First-principles data

According to r2SCAN, a slab cut parallel to the (001) plane of Ir2Mo (about 11 Å thick ({0001} on the underlying hexagonal axes), with Rh for the outermost Ir) has a vacuum work function of 4.78 eV.